Calculated properties

Task: estimate the r2SCAN+rVV10 result for monatomic Cl adsorbed on the (100) face of germanium (2×1 reconstruction, one SH and one H per surface dimer, every SH along the same edge of the dimer row) (coverage 0.78 per nm²) (remark: a self-trapped state could be lower; the gap nearly closes, so it's sensitive to the cell and method).
Answer: closest bonding distance of adsorbate Cl to surface Ge 2.87 Å and length of the shortest S-H···Cl H-bond, measured from the surface H atom to the acceptor 2.30 Å